Simulation summary

hexagonal ScMgAl (P6̄2m, No. 189) | r2SCAN meta-GGA | volume: 21.1 Å³/atom
cubic LiCoCuSi (F4̄3m, No. 216) | r2SCAN meta-GGA | density: 5.96 g/cm³ | cohesive energy: 3.93 eV/atom | states at Fermi level: 0.327 per eV per atom